Pb3Sn3SeTe5 (P2/m, monoclinic) / hybrid DFT (HSE06) / calculated energy of the lowest unoccupied state relative to the highest occupied state: 0.148 eV
(10-10) Fe5Sn surface (P-3m1, trigonal), 14.2-Å-thick slab / HISS / net spin moment: 2.44 μB/atom
NaLiH6Si4O12 (Cc) / r2SCAN+D3(BJ) / orientationally averaged electronic relative permittivity εr,∞: 2.323 / directionally averaged long-wavelength refractive index: 1.524
Sc6PtTe2 (P31m, trigonal), neutral vacant tellurium site (Va_{Te}), 27-atom simulation cell / r2SCAN+SOC / density of electronic states g(E) within roughly 0.4 eV on either side of the Fermi level: 1.042 states/eV per atom
NbTi2Te5Se (Cm, monoclinic) / r2SCAN+rVV10 / avg. distance from Te to its 3 NNs: 2.780 Å / avg. distance from Se to its 3 NNs: 2.561 Å
(1 1 0) TiCo2Sn surface (P4/mmm, tetragonal), 6.5-Å-thick slab / DFT (PBEsol) / calculated band gap: 0.00 eV
(11-20) SrPb2Te3 surface (P-3m1, trigonal), 11.5-Å-thick slab / SOGGA / ionization potential (IP): 4.29 eV
VCoSi (P63mc), (11-20) surface, 7.7 Å film / DFT (r2SCAN) / mean nearest-neighbour distance: 2.259 Å / film thickness t from the outermost nuclear positions: 6.008 Å / minimum interatomic distance: 2.226 Å
Sc2Te3 (C2/m, monoclinic), neutral interstitial tellurium (Te_{i}), 30-atom simulation cell / DFT (PBEsol) / density of electronic states g(E) within roughly 0.4 eV on either side of the Fermi level: 0.168 states/eV per atom
Ba3Fe2O5Te (P4/mmm, tetragonal), neutral vacant iron site (Va_{Fe}), 33-atom cell, μi = μi(pure element) / DFT (r2SCAN) (remark: not the ground state) / formation energy: 1.92 eV
MgZrAu6 (C2/m, monoclinic), hafnium-for-zirconium substitution (Hf_{Zr}), 1-in-4 replacement / DFT-LDA / density of electronic states g(E) within roughly 0.4 eV on either side of the Fermi level: 0.358 states/eV per atom
BeLa3LuS7 (P6_3, hexagonal) / hybrid DFT (HSE06) / calculated widest gap in the density of states around EF: 2.363 eV / calculated energy of the lowest unoccupied state relative to the highest occupied state: 2.363 eV
(1 0 1) Co5Si surface (P4/mmm, tetragonal), 9.9-Å-thick slab / hybrid DFT (HSE06) (remark: doubtful: the cells may be in different spin or electronic states, so their differences needn't come from the stated change) / E_vac − EF: 4.24 eV
WSi2C3 (P3m1), B substituting for C (next to 4 Si), 1 in 12 / AM05 / density of electronic states g(E) within roughly 0.4 eV on either side of the Fermi level: 0.297 states/eV per atom
Ga8PAs7 (I-42m), Be substituting for Ga (next to 3 As and 1 P), 1 in 16 / DFT (PBEsol) / calculated widest gap in the density of states around EF: 0.753 eV / calculated energy of the lowest unoccupied state relative to the highest occupied state: 0.000 eV
Sc4GaN3 (P6_3/mmc, hexagonal), tungsten-for-scandium substitution (W_{Sc}) (3-fold site), doped with 12.5% tungsten / DFT-LDA / density of electronic states g(E) within roughly 0.4 eV on either side of the Fermi level: 0.306 states/eV per atom
BeAg2SnS4 (I-4), Ge substituting for Sn, 1 in 4 / DFT (PBEsol) / calculated widest gap in the density of states around EF: 0.949 eV / calculated energy of the lowest unoccupied state relative to the highest occupied state: 0.949 eV
(1 1 0) MgVRu2 surface (P4/mmm, tetragonal), 8.4-Å-thick slab / TM (remark: doubtful: it includes the strain energy of another functional's geometry) / surface formation energy: 2.69 J m⁻²
(1 0 0) SnGe2 surface (Imma, orthorhombic), H-capped slab of thickness 8.4 Å / HSEsol (remark: doubtful: this k-mesh is coarse for a metal) / E_vac − E_CBM: 3.46 eV
(0 0 1) ZrTi2V2N5 surface (I4/mmm, tetragonal), 10.6-Å-thick slab / DFT (r2SCAN) / surface formation energy: 1.31 J m⁻²
(0 1 0) Mg2Y3Au3Zn surface (Amm2, orthorhombic), 19.5-Å-thick slab / BEEF-vdW (remark: doubtful: it includes the strain energy of another functional's geometry) / surface formation energy: 1.28 J m⁻²
(11-20) Ta2NbWC2 surface (P3m1, trigonal), 4.6-Å-thick slab / DFT (PBEsol) / density of electronic states g(E) within roughly 0.2 eV on either side of the Fermi level: 0.766 states/eV per atom
MgZn2S3 (P6_3mc, hexagonal), chlorine-for-sulfur substitution (Cl_{S}) (next to 3 Mg and 1 Zn), doped with 16.7% chlorine / DFT (r2SCAN) / lattice parameter a: 3.832 Å / lattice parameter c: 20.07 Å / mean dopant–neighbour distance over the 4 closest atoms: 2.723 Å / ΔV_atom/V_atom: 3.315 %
VCr, (010) film, about 10 Å thick ({110} on the underlying cubic axes) / DFT (PBEsol) / E_vac − EF: 4.95 eV